DFT results

formula  symmetry  system  theory  remark  result
tetragonal ZrTiFe2  P4/mmm  -  rSCAN  doubtful  mean magnitude of the group velocity on the Fermi surface 3.193 10⁵ m/s
cubic Ti3Ge  Pm-3m  -  optPBE-vdW  doubtful  mean magnitude of the group velocity on the Fermi surface 2.091 10⁵ m/s
tetragonal AlGa2Ge  P4/mmm  -  WC  doubtful  mean magnitude of the group velocity on the Fermi surface 11.63 10⁵ m/s
orthorhombic ScCoC2  Amm2  -  PBEsol  doubtful  mean magnitude of the group velocity on the Fermi surface 2.417 10⁵ m/s
hexagonal InSn  P6_3/mmc  -  r²SCAN  doubtful  mean magnitude of the group velocity on the Fermi surface 10.66 10⁵ m/s
tetragonal SrCaAg2  P4/mmm  -  HSEsol  doubtful: the k-mesh, or the interpolation on it, may be too coarse  mean magnitude of the group velocity on the Fermi surface 5.536 10⁵ m/s
tetragonal Sc2RuNi  P4/mmm  -  vdW-DF3-opt2  doubtful  mean magnitude of the group velocity on the Fermi surface 3.798 10⁵ m/s
rhombohedral Pd2In  R3m  -  HSE06  doubtful  mean magnitude of the group velocity on the Fermi surface 8.345 10⁵ m/s
AgAuIn2  P4/mmm  at 10 GPa  WC  doubtful  mean magnitude of the group velocity on the Fermi surface 10.42 10⁵ m/s
orthorhombic Nb3In  Cmmm  -  LAK  doubtful  mean magnitude of the group velocity on the Fermi surface 4.305 10⁵ m/s
hexagonal HgCu  P-6m2  -  LAK  doubtful  mean magnitude of the group velocity on the Fermi surface 11.81 10⁵ m/s
tetragonal MgPt  P4/mmm  -  HSE06  doubtful  mean magnitude of the group velocity on the Fermi surface 12.56 10⁵ m/s
BaY  P63/mmc  -  MS-B86bl  doubtful  mean magnitude of the group velocity on the Fermi surface 2.167 10⁵ m/s
tetragonal Ag2SiSn  P4/mmm  cell parameters taken from Ag2GaSn  HSE06  doubtful  mean magnitude of the group velocity on the Fermi surface 11.38 10⁵ m/s
rhombohedral Sc2TeS  R3m  -  HSE06  -  mean magnitude of the group velocity on the Fermi surface 3.387 10⁵ m/s; Hill-averaged shear modulus GH 57.07 GPa; Young's modulus (Voigt–Reuss–Hill average) 140.9 GPa; elastic tensor component C11 152.3 GPa; elastic tensor component C12 44.73 GPa; elastic tensor component C13 58.17 GPa
orthorhombic SnAs3  Pmm2  -  PBEsol+D3(BJ)  doubtful  mean magnitude of the group velocity on the Fermi surface 6.600 10⁵ m/s
hexagonal ScO  P6_3/mmc  -  PBEsol  doubtful  mean magnitude of the group velocity on the Fermi surface 3.724 10⁵ m/s
rhombohedral Ba2IrCu  R3m  0.5 GPa  r²SCAN  doubtful  mean magnitude of the group velocity on the Fermi surface 2.788 10⁵ m/s
cubic Ti2WPt  Fm-3m  -  HSE06  -  mean magnitude of the group velocity on the Fermi surface 4.269 10⁵ m/s; Hill-averaged shear modulus GH 109.2 GPa; Young's modulus (Voigt–Reuss–Hill average) 281.5 GPa; elastic tensor component C11 406.3 GPa; elastic tensor component C12 131.0 GPa; elastic tensor component C44 93.44 GPa
L12 FePd3  -  -  r²SCAN+rVV10  doubtful  mean magnitude of the group velocity on the Fermi surface 3.625 10⁵ m/s
AuSnSb2  Cmmm  at 2 GPa  HSE06  -  mean magnitude of the group velocity on the Fermi surface 10.05 10⁵ m/s
VAg  P4/nmm  -  r²SCAN  doubtful  mean magnitude of the group velocity on the Fermi surface 3.493 10⁵ m/s
tetragonal TaPd  P4/nmm  -3% (001) biaxial strain  r²SCAN+rVV10  doubtful  mean magnitude of the group velocity on the Fermi surface 4.868 10⁵ m/s
trigonal GeTe2  P-3m1  -  HSE06  doubtful  mean magnitude of the group velocity on the Fermi surface 9.832 10⁵ m/s
tetragonal VPd  P4/nmm  cell parameters taken from TaPd  MS-PBEl  doubtful  mean magnitude of the group velocity on the Fermi surface 2.528 10⁵ m/s
Ta2NbIn  P4/mmm  on the lattice of Zr2NbIn  vdW-DF-cx  doubtful  mean magnitude of the group velocity on the Fermi surface 3.301 10⁵ m/s
LiCu3  Pm-3m  -  PBEsol  doubtful  mean magnitude of the group velocity on the Fermi surface 7.537 10⁵ m/s
cubic YAu2Al  Fm-3m  -  HSE06  doubtful  mean magnitude of the group velocity on the Fermi surface 9.718 10⁵ m/s
tetragonal Y2NiMg  P4/mmm  cell parameters taken from Y2NiZn  HISS  doubtful  mean magnitude of the group velocity on the Fermi surface 5.814 10⁵ m/s
tetragonal MgGa2Ge  P4/mmm  -  PBEsol  doubtful  mean magnitude of the group velocity on the Fermi surface 8.943 10⁵ m/s
rhombohedral Sr2IrZn  R3m  -  LDA  doubtful  mean magnitude of the group velocity on the Fermi surface 4.264 10⁵ m/s
cubic Al3Ge  Pm-3m  -  HSE12  doubtful  mean magnitude of the group velocity on the Fermi surface 12.81 10⁵ m/s